PET-OMat-S+D3(BJ) (machine-learned potential) run on orthorhombic SiGe2N4 (Imma) finished: mixing energy relative to Si3N4 and Ge3N4 in the Fd-3m structure = -6.728 meV/atom